DFT results

We ran PET-MAD-S 1.6 (machine-learned potential) on AlCdS7Y3 [#173] and found that its E_form is -1.90 eV per atom.
We ran SCAN on GeMoSi3V [#38] (remark: doubtful: it includes the strain energy of another functional's geometry) and found that its E_form is -0.33 eV per atom.
We ran LAK on Ti4NbN5 [C2/m] (remark: doubtful: it includes the strain energy of another functional's geometry) and found that its E_form is -1.68 eV per atom.
When AlCd6SnZr10 [#162] is calculated with vdW-DF-cx, the E_form is -0.14 eV per atom.
We ran PBEsol on Hf4Se7Te [Cm] and found that its E_form is -1.26 eV per atom.
We ran vdW-DF-C09 on cubic O3RuSr and found that its E_form is -2.13 eV per atom.
We ran r²SCAN on AgRb2S4Ta [#70] and found that its E_form is -1.24 eV per atom.
We ran SevenNet-l3i5 (machine-learned potential) on AlGaNa2O4 [#164] and found that its E_form is -1.86 eV per atom.